formula, space group, case, functional, result
In4Al2P3As3, R3, "neutral As vacancy (VAs) (site 1 of 3), 24-atom cell", HSE06 hybrid DFT, calculated maximum gap around the Fermi energy 0.553 eV; calculated occupied-unoccupied gap 0.000 eV
BaAgSbSe3, P21/m, "(010) surface, 12.7 Å film", HISS+SOC, calculated band gap Eg 1.9 eV